DFT results

HfO₂ in Pca2₁, defect pair of a silicon substitutional on hafnium and a carbon substitutional on oxygen, net charge -2, oxygen site of coordination number 4, defect symmetry C1 by RPBE at r2SCAN's lattice → mean distance from Si to 2 O neighbours (for the defect's Si) 1.711 Å, bond length C-Si (at the defect) 1.842 Å